DFT results

[PBEsol] La2NiCuGe2 [P-6m2]: a = 4.161 Å, unit-cell parameter c = 8.392 Å, density = 7.198 g/cm³, mean nearest-neighbour distance = 2.649 Å
[HSE06] orthorhombic AuCsS2 [Cmcm]: heat of formation = -0.63 eV atom⁻¹
[PET-OMat-S (machine-learned potential)] tetragonal Cu3CS4 [I-42m]: heat of formation = 0.01 eV atom⁻¹
[PBEsol] K5CuP2 [R-3m]: heat of formation = -0.27 eV atom⁻¹
[WC] cubic lithium tetracyanoborate [P-43m]: calculated E_gap = 6.16 eV
[PET-OMat-S (machine-learned potential)] cubic Zn4FeLu [F-43m]: volume per atom = 15.5 Å³ per atom
[r2SCAN] tetragonal Hf2YN3 [I4/mmm]: DOS within ~0.2 eV of E_F = 0.228 states/eV per atom
[PBEsol] rhombohedral Al3CuRh4 [R-3m]: calculated E_gap = 0.00 eV